Calculated properties

According to r2SCAN+rVV10, the reaction Cl* → Cl(g) (desorption of a radical) at a surface Ga atom on otherwise clean GaSb(110) (a neighbouring Sb bears nothing, 1.58 nm² cell) has a length of the Ga-Cl bond before it breaks of 2.22 Å.